DFT results

Formula & Case & Functional & Remark & Result \\
\hline
bare α-quartz SiO2(0001), closed by siloxane bridges & reaction Sn(NMe2)4 → Sn(NMe2)3* + NMe2* (dissociative adsorption), 1.44 nm² cell & r2SCAN+rVV10 & - & TS distance between the Sn and O atoms that become bonded 2.02 Å; TS distance between the N and Si atoms that become bonded 1.71 Å; TS bond length of the Sn–N bond that is cleaved 3.88 Å; TS bond length of the O–Si bond that is cleaved 2.66 Å; lower bound on ν‡ (imaginary mode, absolute value) 28 1/cm \\
anatase TiO₂(101), bare & reaction Sn(NMe2)4 → Sn(NMe2)3* + NMe2* (dissociative adsorption), 1.16 nm² cell & r2SCAN+rVV10 & crowded by its periodic images & saddle-point distance R(Sn···O) of the bond formed in the reaction 2.01 Å; saddle-point distance R(N···Ti) of the bond formed in the reaction 2.02 Å; TS bond length of the scissile Sn-N bond 2.81 Å \\